Calculated properties

| compound | space group | case | theory | remark | ground-state q_Bader(Al) [e] | Bader charge difference Δq of Al (defective minus pristine crystal) [e] |
|---|---|---|---|---|---|---|
| α-Al2O3 | R-3c | C on O's site, charge +4, atom: Al with 5 O at 1.73 to 2.26 Å and 1 C at 2.16 Å, 2.1 Å from the defect | r2SCAN meta-GGA | metastable, as the same atoms form a lower defect | 2.48 | -0.03 |